DFT results

## Au2PbP2 (space group Cmcm), neutral antisite phosphorus on the gold sublattice (3-fold site), 30-atom supercell, referenced to the pure elements
SCAN results
remark: doubtful: it includes the strain energy of another functional's geometry
formation energy E_f: 1.39 eV

## In4NP2As (space group R3m), neutral P-on-N antisite, 32-atom cell, from the pure elements
SevenNet-0 (machine-learned potential) results
formation energy E_f: -1.65 eV

## CuZnO2 (space group P3m1), neutral Zn-on-Cu antisite (site 3 of 3), 48-atom cell, from the pure elements
LDA results
remark: doubtful: it includes the strain energy of another functional's geometry
formation energy E_f: -1.94 eV

## CsBi (space group P2_1/c), neutral vacant bismuth site (site 3 of 4), 32-atom host supercell, Cs-rich regime
PET-OMat-S (machine-learned potential) results
formation energy E_f: 0.07 eV

## MoP (space group P3m1), neutral antisite phosphorus on the molybdenum sublattice, 36-atom host supercell, P-rich regime
PW91 results
remark: doubtful: it includes the strain energy of another functional's geometry
formation energy E_f: 2.27 eV

## PbMgSeTe (space group R3m), neutral antisite tellurium on the lead sublattice, 28-atom supercell, referenced to the pure elements
PET-OMat-S (machine-learned potential) results
formation energy E_f: 1.78 eV

## Ti2PtNiSi2 (space group Pmn21), neutral Ni-on-Si antisite (next to 1 Ni, 3 Pt and 5 Ti), 24-atom cell, from the pure elements
MACE-MPA-0 (machine-learned potential) results
formation energy E_f: 1.70 eV

## RbNiCl3 (space group P6_3/mmc), neutral native nickel interstitial, 30-atom supercell, referenced to the pure elements
r2SCAN results
remark: doubtful: it includes the strain energy of another functional's geometry
formation energy E_f: 1.99 eV

## MgNiO2 (space group R-3m), neutral vacant magnesium site, 28-atom supercell, referenced to the pure elements
LDA results
remark: doubtful: it includes the strain energy of another functional's geometry
formation energy E_f: 4.55 eV

## fluorite-type CoSi2 (space group Fm-3m), neutral Si vacancy, 24-atom cell, Co-rich
PBE results
formation energy E_f: 1.72 eV

## WMo3Se2Te6, neutral W-on-Te antisite (site 5 of 6) in a sheet, 24-atom cell, from the pure elements
r2SCAN results
remark: doubtful: it includes the strain energy of another functional's geometry
formation energy E_f: 4.23 eV

## HfTaS2Se2 (space group Pm), neutral S vacancy (next to 2 Hf and 1 Ta), 24-atom cell, from the pure elements
PBE+D3(BJ) results
formation energy E_f: 3.89 eV

## TaNbP2 (space group Imm2), neutral antisite niobium on the phosphorus sublattice (next to 2 Nb and 4 Ta), 36-atom supercell, referenced to the pure elements
PBEsol results
remark: doubtful: it includes the strain energy of another functional's geometry
formation energy E_f: 4.94 eV

## Ti2W2Cu (space group Cm), neutral W vacancy (site 2 of 2), 25-atom cell, from the pure elements
PBEsol results
formation energy E_f: 2.05 eV

## Au2In3Sn (space group R3m), neutral antisite gold on the indium sublattice (site 1 of 3), 24-atom supercell, referenced to the pure elements
PBEsol results
formation energy E_f: 0.42 eV

## CaMg3H8 (space group Immm), neutral vacant magnesium site (site 1 of 2), 24-atom supercell, referenced to the pure elements
PBE results
remark: doubtful: it includes the strain energy of another functional's geometry
formation energy E_f: 5.00 eV